Formula  Space group  System  Theory  Remark  Slope of the formation energy with tensile biaxial strain in the (001) plane (charge -1, Fermi level at the valence band top) [meV/%]  Slope of the formation energy with tensile strain under uniaxial stress along [100] (charge -1, Fermi level at the valence band top, minimum over orientations) [meV/%]  Slope of the formation energy with tensile strain under uniaxial stress along [100] (charge -1, Fermi level at the valence band top, maximum over orientations) [meV/%]
alpha-Al2O3  R-3c  Ca on Al's site next to Ca on Al's site, in its lowest form at each charge  r2SCAN meta-GGA  the supercell may bias an open shell's anisotropy; not checked against measurements  -829  -337  -263